{"formula": "ZnAl4As2Se4", "sg": "C222, no. 21", "xc": "r2SCAN+rVV10", "G-modulus [GPa]": 33, "Young's modulus (Y) [GPa]": 82}
{"formula": "Cs2AsSe2", "sg": "P2_1/c, no. 14", "xc": "r2SCAN+rVV10", "G-modulus [GPa]": 6, "Young's modulus (Y) [GPa]": 16}
{"formula": "LiAlC", "sg": "F-43m, no. 216", "xc": "r²SCAN", "G-modulus [GPa]": 146, "Young's modulus (Y) [GPa]": 323}
{"formula": "LiSr8Co14RuO32", "sg": "Pm, no. 6", "xc": "r2SCAN+U", "G-modulus [GPa]": 81, "Young's modulus (Y) [GPa]": 208}
{"formula": "CsAsSeS5", "sg": "P1", "xc": "r2SCAN+rVV10", "G-modulus [GPa]": 5, "Young's modulus (Y) [GPa]": 13}
{"formula": "Cs3SbO4", "sg": "Pnma, no. 62", "xc": "r²SCAN", "G-modulus [GPa]": 11, "Young's modulus (Y) [GPa]": 30}
{"formula": "Ba2PtAu2", "sg": "Amm2, no. 38", "xc": "r²SCAN", "G-modulus [GPa]": 17, "Young's modulus (Y) [GPa]": 45}
{"formula": "Ba2NiScGeO3", "sg": "P4/nmm, no. 129", "xc": "r2SCAN+rVV10", "G-modulus [GPa]": 44, "Young's modulus (Y) [GPa]": 114}
{"formula": "Ba2MgTe3", "sg": "Pnma, no. 62", "xc": "r²SCAN", "G-modulus [GPa]": 17, "Young's modulus (Y) [GPa]": 44}
{"formula": "Ta7WSi16", "sg": "P222, no. 16", "xc": "r²SCAN", "G-modulus [GPa]": 127, "Young's modulus (Y) [GPa]": 309}
{"formula": "Ca15HgO16", "sg": "Im-3m, no. 229", "xc": "r²SCAN", "G-modulus [GPa]": 75, "Young's modulus (Y) [GPa]": 185}
{"formula": "Ti21Mo7N30", "sg": "P-31m", "xc": "r²SCAN", "G-modulus [GPa]": 174, "Young's modulus (Y) [GPa]": 430}
{"formula": "Tm2SiO5", "sg": "P-1", "xc": "r²SCAN", "G-modulus [GPa]": 76, "Young's modulus (Y) [GPa]": 195}
{"formula": "Ti3TaO3N", "sg": "P-62m, no. 189", "xc": "r²SCAN", "G-modulus [GPa]": 154, "Young's modulus (Y) [GPa]": 382}
{"formula": "Ca2As2O7", "sg": "Pnma, no. 62", "xc": "r²SCAN", "G-modulus [GPa]": 36, "Young's modulus (Y) [GPa]": 92}
{"formula": "FeNi2Cu", "sg": "P4/mmm, no. 123", "xc": "r²SCAN", "G-modulus [GPa]": 80, "Young's modulus (Y) [GPa]": 211}
{"formula": "HgAl2S4", "sg": "Pc, no. 7", "xc": "r2SCAN+rVV10", "G-modulus [GPa]": 23, "Young's modulus (Y) [GPa]": 59}
{"formula": "NaAuIn4", "sg": "Cmcm, no. 63", "xc": "r²SCAN", "G-modulus [GPa]": 20, "Young's modulus (Y) [GPa]": 52}
{"formula": "KNaLa2TiVO8", "sg": "P4mm, no. 99", "xc": "r²SCAN", "G-modulus [GPa]": 46, "Young's modulus (Y) [GPa]": 118}
{"formula": "FeAl3Sb4", "sg": "P-4m2, no. 115", "xc": "r²SCAN", "G-modulus [GPa]": 24, "Young's modulus (Y) [GPa]": 63}
{"formula": "Ni2Te", "sg": "P-3m1, no. 164", "xc": "r²SCAN", "G-modulus [GPa]": 16, "Young's modulus (Y) [GPa]": 42}
{"formula": "BaMn4FeGe3", "sg": "P4/mmm, no. 123", "xc": "r²SCAN", "G-modulus [GPa]": 42, "Young's modulus (Y) [GPa]": 102}
{"formula": "YSiTe3", "sg": "R-3", "xc": "r2SCAN+rVV10", "G-modulus [GPa]": 15, "Young's modulus (Y) [GPa]": 38}
{"formula": "SbTe2", "sg": "C2/m", "xc": "r2SCAN+D4", "G-modulus [GPa]": 11, "Young's modulus (Y) [GPa]": 28}